r²SCAN+rVV10 run on SrYCuTe3 in Cmcm finished: bulk modulus = 43 GPa
PBE run on Lu2TaW2Si4 in #14 finished: bulk modulus = 166 GPa
r2SCAN run on KNi3CoO8 in #166, spin-unpolarized finished: bulk modulus = 65 GPa
r2SCAN run on Lu2Ni8Be9 in #166 finished: bulk modulus = 151 GPa
r2SCAN run on AuGa2 in Fm-3m finished: bulk modulus = 88 GPa
PBE run on Ti3Cu in #221 finished: bulk modulus = 117 GPa
r2SCAN run on GdZr4C5 in #129 finished: bulk modulus = 188 GPa
r2SCAN run on KLiS in #129 finished: bulk modulus = 31 GPa
r2SCAN run on L10 MnGa in #123 finished: bulk modulus = 101 GPa
r²SCAN+rVV10 run on Rb3CuAu2S3 in P21/m finished: bulk modulus = 15 GPa
r²SCAN+rVV10 run on KB3O5 in C2/c finished: bulk modulus = 45 GPa
r2SCAN run on Gd4W4Os11 in #166 finished: bulk modulus = 253 GPa
r²SCAN+rVV10 run on ZrOTe in #198 finished: bulk modulus = 121 GPa
r²SCAN+rVV10 run on Hg2TiSe2 in #164 finished: bulk modulus = 30 GPa
r²SCAN+rVV10 run on NdAlTeO6 in #149 finished: bulk modulus = 162 GPa
r²SCAN+rVV10 run on full-Heusler Ni2MnSn finished: bulk modulus = 159 GPa